Simulation summary

ωB97M-V without VV10//ωB97X-D3(BJ) run on gaseous PtCl2(PMe3), name: dichloro(trimethylphosphine)platinum (remark: not checked against measurements) finished: mean static electronic polarizability = 18.9 Å³